Simulation summary

Crystal, Symmetry, System, Theory, Remark, Isotropic ²⁹Si hyperfine coupling a [MHz], Axial ²⁹Si hyperfine coupling b (A∥ = a + 2b) [MHz]
4H-CSi, "P6_3mc, #186", "F_C-B_C pair, 4H polytype, charge +1, spin 1/2, on the quasi-cubic site of C and the quasi-cubic site of C, about C1 symmetry, nucleus: Si with 4 C at 1.87 to 1.89 Å, 2.91 Å from the atom with the most spin", r²SCAN on HSE06 geometries, this charge is never the stable one; the isotropic part lacks core polarization, -32.8, -1.96
c-Si, -, "N_Si-Au_Si pair, charge +1, spin 1/2, about C1 symmetry, nucleus: Si with 3 Si at 2.33 to 2.36 Å and 1 Au at 2.42 Å, with the most spin", PBEsol on HSE06 geometries, the isotropic part lacks core polarization, -46.3, -18.9
alpha-quartz O2Si, -, "O_i-Sn_Si pair, charge +1, spin 1/2, about C1 symmetry, nucleus: Si with 4 O at 1.61 to 1.62 Å, 3.67 Å from the atom with the most spin", DD-PBE0 on HSE06 geometries, the isotropic part lacks core polarization, 0.21, -0.27
beta-N4Si3, "P6_3/m, #176", "Va_N-C_Si pair, charge -2, spin 1/2, on the N site with 3 Si at a mean 1.74 Å, about C1 symmetry, nucleus: Si with 4 N at 1.72 to 1.73 Å, 2.59 Å from the atom with the most spin", r²SCAN on HSE06 geometries, the isotropic part lacks core polarization, -62.0, -3.69